1. cubic perovskite CsCaF3 (Pm-3m), La on Ca's site, in the growth that favours it most: r2SCAN with HSE06 band edges (remark: further charges may be stable) formation energy with Fermi level in mid gap -2.00 eV
2. YSc2N3 (#164), scandium self-interstitial (Sc_i): r2SCAN with HSE06 band edges (remark: further charges may be stable) transition level above valence band (+3/+2) 0.90 eV, transition level below conduction band (+3/+2) 0.01 eV, transition level above valence band (+2/+1) 0.91 eV, transition level below conduction band (+2/+1) 0.00 eV, transition level above valence band (+1/0) 0.91 eV, transition level below conduction band (+1/0) 0.00 eV
3. rutile SnO2, gallium–nitrogen complex (Ga_Sn–N_O): HSE06 net spin moment (charge -1) 1 μB
4. CaP4O11 (#64), magnesium at the calcium position (Mg_Ca), growth conditions giving the lowest defect formation energy: r2SCAN with HSE06 band edges formation energy with Fermi level at valence band top (charge 0) 0.29 eV
5. Ti3Sn7O20(110) surface (#65), terminated by 5 O over Ti2Sn3, from the bulk band edges: r²SCAN electron affinity 5.65 eV
6. CuPN2 (I-42d), C on N's site: r2SCAN with HSE06 band edges unpaired electrons (charge 0) 1, unpaired electrons (charge -1) 0.00
7. ScCrO3(001) surface (#62), terminated by O over 2 O and Sc: r2SCAN+U outer atoms move out from slab middle (O) -1.01 Å
8. Ca5Bi3F (#140), vacancy on the fluorine sublattice (V_F): r2SCAN+rVV10 with HSE06 band edges (remark: further charges may be stable) unpaired electrons (charge 0) 1
9. quartz-type GeO2, sulfur at the oxygen position (S_O): DD-RSH-CAM (remark: further charges may be stable) transition level above valence band (+4/+1) 3.14 eV, transition level below conduction band (+4/+1) 5.42 eV, transition level above valence band (+1/0) 3.20 eV, transition level below conduction band (+1/0) 5.36 eV
10. quartz (SiO2) (#154), vacancy–hydrogen complex (V_Si–H_i): PBE0 binding energy (positive if they attract) (v_Si(0) + H_i(+1) → v_Si–H_i(+1)) 1.84 eV, binding energy (positive if they attract) (v_Si(-1) + H_i(+1) → v_Si–H_i(0)) 3.83 eV
11. CuAlSnSe4 (I-4), Mg on Al's site: HSE06 transition level above valence band (0/-1) 0.07 eV, transition level below conduction band (0/-1) 1.52 eV
12. Be2TeSe (I-42d), Be vacancy: r2SCAN with HSE06 band edges (remark: further charges may be stable) zero phonon line (electron capture at charge -1) 1.52 eV, relaxation energy (electron capture at charge -1) 0.21 eV, mean phonon energy (electron capture at charge -1) 48 meV, lower bound on the Huang Rhys factor (electron capture at charge -1) 4.4, classical barrier to nonradiative capture (electron capture at charge -1) 1.98 eV, emission peak if radiative (electron capture at charge -1) 1.30 eV